DFT results

At the r2SCAN meta-GGA level, Hf5Ir3 [P63/mcm] shows an average imaginary part of the interband relative permittivity (800–2500 nm) of 34.
According to r2SCAN meta-GGA, Pd8Bi2Se [Immm] has an average imaginary part of the interband relative permittivity (800–2500 nm) of 37.
At the r2SCAN meta-GGA level, the 121Sb Mössbauer spectrum of RhSbTe [P21/c] shows an antimony isomer shift referenced to InSb of -0.24 mm/s, a Sb quadrupole coupling constant of -13.16 mm/s, a Vzz(Sb) of 30.0 ×10²¹ V/m² and a quadrupole asymmetry parameter for antimony of 0.06.
At the r2SCAN meta-GGA level, Rb3IF8 [P63mc] shows an average Bader charge of Rb of 0.91 e, an average Bader charge of I of 3.09 e and an average Bader charge of F of -0.73 e.